Computed values

platinum silicide (PtSi) in Pnma, randomly located oxygen interstitial defects (O_i), 3.0 per 100 lattice sites, atoms at rest, averaged over directions | LDA + Kubo-Greenwood on PBEsol geometries (remark: not checked against measurements; the perfect host distorts too; part may come from the host's own distortion; many defects may have changed form on relaxing) | residual resistivity 112 μΩ cm | residual resistivity per defect concentration 37 μΩ cm per % of sites
ditantalum nitride (Ta2N) in P-3m1, carbon atoms randomly occupying nitrogen lattice sites, 6.1 per 100 lattice sites, or 18% of the N sites, atoms at rest, averaged over directions | LDA + Kubo-Greenwood on PBEsol geometries (remark: not checked against measurements; the extrapolation to zero broadening is over 20% unsure; may be somewhat high, as the method gives the perfect crystal a resistivity too) | residual resistivity 4.0 μΩ cm | residual resistivity per defect concentration 0.66 μΩ cm per % of sites
iridium (Ir) in Fm-3m, silicon atoms randomly occupying iridium lattice sites, 2.9 per 100 lattice sites, atoms at rest, averaged over directions | LDA + Kubo-Greenwood on PBEsol geometries (remark: not checked against measurements) | residual resistivity 12.2 μΩ cm | residual resistivity per defect concentration 4.2 μΩ cm per % of sites
Rh2Si in Pnma, randomly distributed Rh vacancies, 6.2 per 100 lattice sites, or 9% of the Rh sites, atoms at rest, averaged over directions | LDA + Kubo-Greenwood on PBEsol geometries (remark: not checked against measurements; may be somewhat high, as the method gives the perfect crystal a resistivity too; the perfect host distorts too) | residual resistivity 118 μΩ cm | residual resistivity per defect concentration 19 μΩ cm per % of sites
Al5Mo in R-3c, randomly distributed Mo vacancies, 6.2 per 100 lattice sites, or 38% of the Mo sites, atoms at rest, averaged over directions | PBEsol + Kubo-Greenwood (remark: not checked against measurements) | residual resistivity 142 μΩ cm | residual resistivity per defect concentration 23 μΩ cm per % of sites
WC in P-6m2, randomly placed Si atoms on W sites, 5.9 per 100 lattice sites, or 12% of the W sites, atoms at rest, averaged over directions | PBEsol + Kubo-Greenwood (remark: not checked against measurements; the true value may be far higher, owing to localization; some light atoms bonded to each other) | residual resistivity 376 μΩ cm | residual resistivity per defect concentration 64 μΩ cm per % of sites
titanium carbide (TiC) in Fm-3m, randomly distributed Ti vacancies, 12.0 per 100 lattice sites, or 24% of the Ti sites, atoms at rest, averaged over directions | PBEsol + Kubo-Greenwood (remark: not checked against measurements; many defects may have changed form on relaxing; some light atoms bonded to each other; not fully relaxed) | residual resistivity 259 μΩ cm | residual resistivity per defect concentration 22 μΩ cm per % of sites
Ru in P63/mmc, randomly placed Si atoms on Ru sites, 6.2 per 100 lattice sites, atoms at rest, averaged over directions | PBEsol + Kubo-Greenwood (remark: not checked against measurements) | residual resistivity 48.2 μΩ cm | residual resistivity per defect concentration 7.7 μΩ cm per % of sites
nickel monosilicide (NiSi) in Pnma, randomly located carbon interstitial defects (C_i), 12.0 per 100 lattice sites, begun on the site that a learned potential chose, atoms at rest, averaged over directions | PBEsol + Kubo-Greenwood (remark: not checked against measurements; the interstitials may not be on their most stable site; another site could change it twofold or more; the lattice partly rebuilt itself on relaxing; a cell changed shape, which a film might not allow) | residual resistivity 199 μΩ cm | residual resistivity per defect concentration 17 μΩ cm per % of sites
ruthenium aluminide (RuAl) in Pm-3m, randomly located hydrogen interstitial defects (H_i), 6.1 per 100 lattice sites, atoms at rest, averaged over directions | PBEsol + Kubo-Greenwood (remark: not checked against measurements) | residual resistivity 4.4 μΩ cm | residual resistivity per defect concentration 0.72 μΩ cm per % of sites
Al2Ti in the amorphous state, melt-quenched, atoms at rest | PBEsol + Kubo-Greenwood (remark: the same calculation in r2SCAN missed its lab check on glasses; a learned potential made the glass) | residual resistivity 180 μΩ cm
TiSi2 in Cmcm, randomly placed Ti vacancies, 12.1 per 100 lattice sites, or 36% of the Ti sites, atoms at rest, averaged over directions | PBEsol + Kubo-Greenwood (remark: not checked against measurements; a cell changed shape, which a film might not allow) | residual resistivity 152 μΩ cm | residual resistivity per defect concentration 13 μΩ cm per % of sites
rhodium aluminide (RhAl) in Pm-3m, randomly located oxygen interstitial defects (O_i), 6.1 per 100 lattice sites, atoms at rest, averaged over directions | r2SCAN + Kubo-Greenwood on PBEsol geometries (remark: not checked against measurements) | residual resistivity 191 μΩ cm | residual resistivity per defect concentration 31 μΩ cm per % of sites
Ru2Al3 in I4/mmm, ruthenium atoms randomly occupying aluminum lattice sites, 3.0 per 100 lattice sites, or 5% of the Al sites, atoms at rest, averaged over directions | LDA + Kubo-Greenwood on PBEsol geometries (remark: not checked against measurements; over 15% unsure, as the sampled cells differ; run without spin, though such a defect may be magnetic) | residual resistivity 116 μΩ cm | residual resistivity per defect concentration 39 μΩ cm per % of sites
AuAl in P2_1/m, site-exchange disorder, long-range order parameter 0.76, where 1 is ordered and 0 random, atoms at rest, averaged over directions | PBEsol + Kubo-Greenwood (remark: not checked against measurements; the perfect host distorts too; a cell changed shape, which a film might not allow) | residual resistivity 54.1 μΩ cm
dimolybdenum nitride (Mo2N) in I4_1/amd, randomly distributed N vacancies, 12.0 per 100 lattice sites, or 36% of the N sites, atoms at rest, averaged over directions | LDA + Kubo-Greenwood on PBEsol geometries (remark: not checked against measurements; the perfect host distorts too; even the perfect host changes shape in PBEsol, so it may not keep this structure; a cell changed shape, which a film might not allow) | residual resistivity 78.9 μΩ cm | residual resistivity per defect concentration 6.6 μΩ cm per % of sites